Computed values

Formula & Space group & Case & measured & Theory & Remark & Computed band gap [eV] \\
\hline
triclinic MgCdZn$_2$O$_4$ & P1 & - & - & HSE06@PBE & - & 2.33 \\
Mg2GeSiO6 & Cc & +3.6% uniaxial strain along [010], other dimensions held & - & DFT (r2SCAN) & - & 4.18 \\
triclinic Sc$_8$YInN$_{10}$ & P$\bar{1}$ & - & - & DFT-PBEsol & - & 0.41 \\
tetragonal Ge$_5$SiN$_8$ & I$\bar{4}$ & shear strain of +6.75% between the [100] and [001] directions & - & DFT (r2SCAN) & - & 2.43 \\
orthorhombic VTa$_2$NbO$_8$ & Cmm2 & +2% (001) biaxial strain & - & LAK & - & 0.00 \\
monoclinic Cd$_4$SeTe$_3$ & Cm & 46% unlike-species pairs, Cm ordering & - & DFT-PBE & - & 0.67 \\
L21 Cu$_2$CoSn & - & - & - & DFT-PBEsol & not the ground state & 0.00 \\
Li4GeCO6 & C2 & - & - & DFT (r2SCAN) & - & 5.03 \\
In2S3 & R-3m & - & In2S3 (I41/amd): band gap = 2.1 eV & HSE06@PBE & - & 1.24 \\
cubic Al$_2$AsSb & F$\bar{4}$3m & -1.5% (001) biaxial strain & - & HSE06@PBE & - & 1.13 \\
Ge2Y2Te5 & P-3m1 & - & - & HSE06@PBE & - & 1.40 \\
trigonal Ag$_2$ClI & P3m1 & - & - & rSCAN & - & 1.31 \\
tetragonal Y$_2$Fe$_2$O$_3$S$_3$ & P$\bar{4}$m2 & - & - & PW91 & - & 0.00 \\
monoclinic PtNi$_3$Ge$_4$ & Pm & - & - & PW91 & - & 0.00 \\
Mg2Zn5S6Se & R3m & on the lattice of Cd2Zn5S6Se & - & DFT-PBE & - & 1.56 \\
orthorhombic TiSO$_5$ & Pnma & +2% strain applied along the [010] axis & - & PBEsol0 & - & 4.37 \\